gas-phase reaction Si(CH3)3(OC(CH3)(CHC(CH3)(O))) → Si(CH2)(CH3)(OC(CH3)(CHC(CH3)(O))) + CH4 / transition-state theory on r2SCAN-D4//PBE0-D3(BJ) with Lindemann falloff (remark: the same calculation in ωB97M-V missed its lab check on main-group rates) / log10 of the rate constant in s⁻¹ (300 °C, in 100 Pa of N2) -14.1
outward hopping of atomic O at the Cu(100) facet, 1.7 O atoms/nm², from its most stable site up to 2.15 Å deep to that on the surface / r2SCAN+rVV10 + harmonic transition-state theory on rescaled rev-vdW-DF2 geometries and vibrations / log10 of the rate constant in s⁻¹ (200 °C) 12.6 / log10 of the rate constant in s⁻¹ (300 °C) 12.7 / log10 of the rate constant in s⁻¹ (400 °C) 12.7